DFT results

Crystal, Space group, Case, Method, Result
UB6, "Pm-3m, cubic", compare: mixture, DFT (PBEsol), volume in PBEsol 9.39 Å³ per atom; formation energy in PBEsol -0.239 eV per atom; largest moment on an atom in PBEsol 2.06 μB
Tl2HgBr4, P21, -, r²SCAN+rVV10, energy of formation -0.8 eV/atom
Zr3F11, "C2, monoclinic", -, DFT (r2SCAN), net moment 0.0 μB/atom
Na2Li2CaP2, R-3m, -, r²SCAN+rVV10, volume 19 Å³/atom
ZrGe, "Cmcm, orthorhombic", -, DFT (r2SCAN), volume 19 Å³/atom
Ti2K2O5, "C2/m, monoclinic", -, r²SCAN with independent particles and HSE06's gap, electronic permittivity by independent particles 3.34; Abbe number 32.5; spread of the onset of absorption between polarisations 0.59 eV; limiting solar efficiency of a film 500 nm thick 0.0 %; absorption coefficient at 589 nm 0.00 per μm
HfRaS3, "Pnma, orthorhombic", -, r²SCAN+rVV10, volume 25 Å³/atom
Sr2IrSiC6, P-6m2, -, DFT (PBEsol), volume 15 Å³/atom
Ir2OsMg, "Imm2, orthorhombic", -, DFT (r2SCAN), net moment 0.0 μB/atom
Al2Zn2Lu, "I4/mmm, tetragonal", -, DFT (r2SCAN), "lowest optical vibration 89 cm⁻¹; highest vibration at Γ, without the longitudinal shift 324 cm⁻¹; frequency of Lu with the other atoms held 78 cm⁻¹"
CuCaN, "P4/mmm, tetragonal", -, DFT (PBEsol), resistivity at 300 K of a square wire 8 nm wide 36.8 μΩ cm; product of density and phonon-limited resistivity at 300 K 257.2 μΩ cm g/cm³
SnBaTeS, "P4/nmm, tetragonal", -, r²SCAN+rVV10, energy of formation -1.3 eV/atom
BaC2O2N2, "R-3, rhombohedral", -, r²SCAN+rVV10, volume 14 Å³/atom
Be2Pt2LaC, "I4/mmm, tetragonal", -, DFT (r2SCAN), net moment 0.0 μB/atom
HgGe6Si12N24, P-6, -, DFT (r2SCAN), net moment 0.0 μB/atom
CdCu2O2, "I41/amd, tetragonal", -, hybrid DFT (HSE06), net moment 0.0 μB/atom